Computed values

compound & symmetry & theory & result \\
\hline
orthorhombic Hf$_{4}$PtN$_{2}$ (hafnium platinum nitride) & Cmcm, #63 & r2SCAN & N(E$_{F}$) including spin-orbit coupling 0.43 per eV per atom; cohesive energy per atom with spin-orbit coupling (SOC) 7.03 eV atom⁻¹ \\
triclinic MnAu$_{8}$Ga$_{2}$ intermetallic & P$\bar{1}$, #2 & r2SCAN & N(E$_{F}$) including spin-orbit coupling 0.26 per eV per atom \\